Simulation summary

Calculations on a neutral monovacancy (VSi) (site 4 of 4) in monoclinic silicon (space group No. 12) (48-atom cell, from the pure elements) with DFT-LDA (remark: doubtful: it includes the strain energy of another functional's geometry) yield a formation energy E$_f$ of 3.24 eV.
Calculations on Ge4SSe3 (space group Pmc21) with DFT-LDA yield a cell volume per atom of 21.0 Å³ per atom.
With EAM (force field), we obtain for a (1 1 0)-oriented alpha-iron surface (7.9 Å film) a surface energy per unit area of 1.65 J/m2. As measured, Fe (Im-3m) has a mean surface energy of 2 J/m² (rounded value).
Calculations on a sheet of In2SeS (space group P-3m1) (1 layer) with DFT-LDA (remark: doubtful) yield an ionisation energy of 6.32 eV.
With DFT (PBEsol), we obtain for a neutral vacant Al site (VAl) (site 2 of 3) in rhombohedral ordered Ga$_{0.5}$Al$_{1.5}$O$_3$ (space group No. 146) (40-atom cell) an average outward displacement of the defect's nearest neighbors of 0.155 Å and a maximum displacement of a host atom from its unrelaxed position of 0.178 Å.
Calculations on As substituting for C in a sheet of C (1 in 32) with DFT (PBEsol) yield a maximum atom-resolved spin moment of 0.053 μ_B.
With PET-OMat-S (machine-learned potential), we obtain for triclinic MgZnGeSiN$_4$ (space group No. 1) a G$_H$ of 99.50 GPa, a VRH-averaged elastic modulus E of 248.8 GPa, a highest Gamma-point phonon wavenumber of the calculated cell of 871.3 1/cm, a formation energy referenced to the P21 phases of Zn$_2$GeSiN$_4$ and Mg$_2$GeSiN$_4$ of -3.282 meV/atom, a VRH Poisson's ratio of 0.250 and a longitudinal wave speed c$_L$ in a polycrystal of 8.119 km/s.
With DFT (PBE), we obtain for a (11-20)-oriented WC-type vanadium mononitride surface (8.2 Å film) a calculated E$_g$ of 0.00 eV. Experiment gives bulk VN (NaCl type, Fm-3m) a band gap of 0 eV (a metal, no gap).
With DFT (PBE), we obtain for a (11-20)-oriented rhombohedral B$_2$NP surface (space group No. 160) (8.7 Å film) an avg. NN distance r$_{NN}$ of 1.637 Å, a film thickness t from the outermost nuclear positions of 8.145 Å and a smallest interatomic separation of 1.487 Å.
With DFT (PBEsol), we obtain for orthorhombic Hf$_2$InN$_3$ (space group No. 71) a DOS near E$_F$ (about ±0.4 eV) of 0.297 states/eV per atom, a Drude plasma energy ħω_p averaged over directions of 5.122 eV, a direction-averaged resistivity scaling figure of merit (ρ$_{0λ}$) of 13.39 10⁻¹⁶ Ω m² and a formation energy referenced to the Fm-3m phases of HfN and InN of 194.8 meV/atom.
Calculations on a (0 1 0)-oriented orthorhombic ordered W$_{0.5}$Mo$_{0.5}$O$_2$ surface (space group No. 65) (14.0 Å film) with DFT (PBEsol) yield a DOS near E$_F$ (about ±0.2 eV) of 0.345 states/eV per atom.
Calculations on a (0 1 0)-oriented monoclinic Sc$_4$AlInN$_6$ surface (space group No. 12) (14.1 Å film) with DFT (PBEsol) yield a CBM depth below vacuum of 2.96 eV.